DFT results

[HSE06 on r²SCAN geometries] amorphous InGaZnO4 (cooled at 3 K/ps), Ga atom (bonded to 4 O at 1.80 to 1.87 Å), defect-free, quenched sample 5 (remark: such values missed their lab check; a learned potential made the glass): C_Q(⁷¹Ga) = 18.1 MHz